{"compound": "Ni2SbZr", "space_group": "P63/mmc", "system": "(10-12) facet, outermost layer Ni, subsurface NiZr", "method": "r²SCAN", "work function [eV]": 3.92}
{"compound": "AlCuLaNi", "space_group": "R3m", "system": "(10-14) facet, outermost layer Ni, subsurface LaAl", "method": "r²SCAN", "work function [eV]": 2.81}
{"compound": "Nb3Si2", "space_group": "P4/mbm", "system": "(110) facet, outermost layer half a layer of Si, subsurface Nb2Si2", "method": "r²SCAN", "work function [eV]": 4.72}
{"compound": "F5SVZn", "space_group": "P-1", "system": "(010) facet, outermost layer S, subsurface 2 F", "method": "r²SCAN", "work function [eV]": 5.19}
{"compound": "Sb4S3", "space_group": "R-3m", "system": "(0001) surface, ending in Sb over Sb and S", "method": "r²SCAN+rVV10", "work function [eV]": 4.90}
{"compound": "AuCa2Ga7", "space_group": "P4mm", "system": "(100) facet, outermost layer CaGa4, subsurface CaAuGa3", "method": "r²SCAN", "work function [eV]": 3.92}
{"compound": "As4MgRh6", "space_group": "P-6m2", "system": "(10-10) facet, outermost layer half a layer of Mg, subsurface Rh", "method": "r²SCAN", "work function [eV]": 4.10}
{"compound": "ThCr2Si2-type SrCo2Si2", "space_group": "I4/mmm", "system": "(001) surface, ending in half a plane of Sr over Si", "method": "r²SCAN", "work function [eV]": 1.73}
{"compound": "HfZrZn6", "space_group": "P-6m2", "system": "(10-11) surface, ending in ZrZn over HfZn", "method": "r²SCAN", "work function [eV]": 4.03}
{"compound": "Al3Ru4Ti", "space_group": "I4/mmm", "system": "(100) facet, outermost layer Al3Ru4Ti, subsurface Al3Ru4Ti", "method": "r²SCAN", "work function [eV]": 4.73}
{"compound": "C3OZr4", "space_group": "Cmmm", "system": "(110) facet, outermost layer half a layer of CO, subsurface 2 Zr", "method": "r²SCAN", "work function [eV]": 4.65}
{"compound": "L21 AlCu2Zr", "system": "(111) facet, outermost layer Zr, subsurface Cu", "method": "r²SCAN", "work function [eV]": 3.05}
{"compound": "eta-Nb3Fe3N", "space_group": "Fd-3m", "system": "(111) surface, ending in 3 Nb over FeN3", "method": "r²SCAN", "work function [eV]": 3.76}
{"compound": "AlAuSm", "space_group": "Pnma", "system": "(100) facet, outermost layer Sm, subsurface Al", "method": "r²SCAN", "work function [eV]": 2.46}
{"compound": "BCoW", "space_group": "Pnma", "system": "(100) facet, outermost layer B, subsurface Co", "method": "r²SCAN", "work function [eV]": 5.35}
{"compound": "La2Ni3Ru", "space_group": "R-3m", "system": "(10-11) surface, ending in La over Ni2Ru", "method": "r²SCAN", "work function [eV]": 2.04}
{"compound": "CoRu7", "space_group": "P-6m2", "system": "(10-11) facet, outermost layer CoRu, subsurface 2 Ru", "method": "r²SCAN", "work function [eV]": 4.60}
{"compound": "antiperovskite Sr3PbO", "space_group": "Pm-3m", "system": "(111) surface, ending in half a plane of O over Sr3Pb", "method": "r²SCAN+rVV10", "work function [eV]": 3.19}
{"compound": "Al4Ge6La3", "space_group": "P-3m1", "system": "(10-10) facet, outermost layer AlGe (out of Al2Ge3), subsurface AlGe (out of Al2Ge3) and 3 La", "method": "r²SCAN", "work function [eV]": 3.67}
{"compound": "Ag6SbF12", "space_group": "R-3", "system": "(11-20) surface, ending in AgF over AgF and 2 F", "method": "r²SCAN", "work function [eV]": 6.37}
{"compound": "Ni2SnY2", "space_group": "Immm", "system": "(101) facet, outermost layer half a layer of Ni, subsurface Y", "method": "r²SCAN", "work function [eV]": 3.63}
{"compound": "CaIr2Ge2", "space_group": "I4/mmm", "system": "(101) surface, ending in half a plane of Ca over Ir", "method": "r²SCAN", "work function [eV]": 3.20}
{"compound": "Cu2GeTe4Zn", "space_group": "I-4", "system": "(112) facet, outermost layer 4 Te, subsurface Cu2ZnGe", "method": "r²SCAN+rVV10", "work function [eV]": 5.65}
{"compound": "La5O12Ti2", "space_group": "C2/m", "system": "(11-2) facet, outermost layer O, subsurface TiO4, O and 5 La", "method": "r²SCAN", "work function [eV]": 5.63}
{"compound": "Bi3Sr", "space_group": "Pm-3m", "system": "(100) facet, outermost layer SrBi, subsurface 2 Bi", "method": "r²SCAN+rVV10", "work function [eV]": 3.32}
{"compound": "AuGaLaMg2", "space_group": "I4mm", "system": "(101) facet, outermost layer Mg, subsurface Ga", "method": "r²SCAN", "work function [eV]": 3.54}
{"compound": "Mg5Pd10Si16", "space_group": "F-43m", "system": "(111) facet, outermost layer MgSi6, subsurface Mg", "method": "r²SCAN", "work function [eV]": 3.96}
{"compound": "InIrO4", "space_group": "P21/c", "system": "(100) surface, ending in O over Ir", "method": "r²SCAN", "work function [eV]": 5.29}
{"compound": "Fe2GaRh4Zn", "space_group": "P4/mmm", "system": "(100) facet, outermost layer FeRh2Zn, subsurface FeRh2Ga", "method": "r²SCAN", "work function [eV]": 4.62}
{"compound": "Ir3Sc4Zn", "space_group": "R-3m", "system": "(01-12) facet, outermost layer IrZn, subsurface 2 Sc", "method": "r²SCAN", "work function [eV]": 4.00}
{"compound": "Mg2NSc6", "space_group": "Fm-3m", "system": "(100) facet, outermost layer Sc2Mg2, subsurface Sc4N", "method": "r²SCAN", "work function [eV]": 3.10}
{"compound": "ruthenium monoboride (RuB)", "space_group": "P-6m2", "system": "(10-10) facet, outermost layer B, subsurface Ru", "method": "r²SCAN", "work function [eV]": 5.01}